formula; space group; case; method; remark; result
WLi6N4; #137; CB electrons; HSE06 with spin–orbit coupling; -; "Seebeck coefficient at 600 K (doping 1e+18 per cm³) -754 μV/K; Seebeck coefficient at 600 K (doping 1e+19 per cm³) -556 μV/K; Seebeck coefficient at 600 K (doping 1e+20 per cm³) -360 μV/K; Seebeck coefficient at 600 K (doping 1e+21 per cm³) -177 μV/K"
baddeleyite (ZrO2); -; C–Ga defect pair (CO–GaZr); hybrid DFT (HSE06); some electrons of Ga_Zr(-3) may be the host's own; binding energy (positive if they attract) (Fermi level at the conduction band's bottom) 0.19 eV
FrAuNpSe3; Cmcm; 197Au Mössbauer spectrum; r2SCAN+rVV10; -; "quadrupole splitting (Au) -1.00 mm/s; field gradient Vzz (Au) -9.46 ×10²¹ V/m²; field gradient's asymmetry (Au) 0.05"
IrLaSi; #198; -; DFT (r2SCAN); -; "field gradient Vzz (La) 0.37 ×10²¹ V/m²; quadrupole coupling size (La) 1.87 MHz; highest NQR line (La) 0.400 MHz; field gradient Vzz (Ir) 37.4 ×10²¹ V/m²; field gradient's asymmetry (Ir) 0.00"